DFT results

Formula & Space group & System & Functional & Result \\
\hline
Al$_4$AsSb$_3$ & Amm2 & - & PBEsol & formation energy per atom -0.16 eV/atom \\
LiMg & Pm-3m & using the MgAg cell parameters & PBE & B$_0$ 36 GPa \\
La4PdCoO8 & C2/m & - & PBEsol & electronic density of states near the Fermi level (within about 0.4 eV) 0.324 states/eV per atom; spin polarisation of the electronic states near the Fermi level -55.19 %; largest local spin magnetic moment μ$_{spin}$ 2.000 μB \\
SnTl$_2$Cl$_6$ & Fm-3m & - & optB88-vdW & calculated band gap E$_g$ 1.76 eV \\